Computed values

| crystal | space group | case | method | remark | result |
|---|---|---|---|---|---|
| La<sub>2</sub>Pd<sub>4</sub>ZnAl<sub>3</sub> | C222 | - | r2SCAN meta-GGA | - | density of states within about 0.4 eV of the Fermi energy 0.637 states/eV per atom |
| Y3NiIn3Si2 | P31m | neutral Y vacancy, 27-atom cell, from the pure elements | r2SCAN meta-GGA | - | E<sub>f</sub> 2.77 eV |
| Cd<sub>3</sub>Zn<sub>2</sub>S<sub>5</sub>(100) | Imm2 | film 7.9 angstroms in thickness | r2SCAN meta-GGA | - | specific surface energy 0.46 J m-2 |
| Al<sub>8</sub>P<sub>3</sub>As<sub>4</sub>Sb | Pm | neutral Va<sub>As</sub> defect (site 3 of 4), 64-atom host supercell, chemical potentials taken from the elemental phases | DFT-LDA | doubtful: it includes the strain energy of another functional's geometry | E<sub>f</sub> 3.94 eV |